Computed values

Formula, Case, Method, Remark, "Transition-state energy ETS for crossing the membrane, relative to the free gas [eV]"
one N2 molecule on free-standing monolayer h-BN with a ten-atom hole (two fused rings) whose 8 rim atoms each carry one H, "the relaxed defect's two sides differ, and one is called the upper", RPBE-D3(0) on r2SCAN+rVV10 geometries, "r2SCAN+rVV10 missed its lab check on the few such cases measured; partly strain, at r2SCAN+rVV10's lattice constant; only a gas that has settled in a well meets a barrier", -0.013